Computed values

LC-ωPBE gives Al$_8$P$_5$Bi$_2$As [Pm] (remark: doubtful: it includes the strain energy of another functional's geometry) an energy of mixing ΔE$_{mix}$ (reference states: Al$_8$P$_5$As$_3$ and Al$_8$P$_5$Bi$_3$, both in space group Pm) of 10.83 meV per atom.